Q: What does HSE06 give for K2LiScBr6 (potassium lithium scandium bromide) [I4/m] (+1.5% isotropic strain within the (001) plane)?
A: The calculated smallest direct gap is 4.525 eV, the energy relative to the unstrained cell is 0.946 meV/atom and the mean in-plane stress, positive in tension is 0.335 GPa.

Q: What does rVV10 give for C6Al2Cl10N2S4 [P-1] (P = 1.5 GPa) (remark: doubtful)?
A: The mean electron effective mass is 1.72 m_e.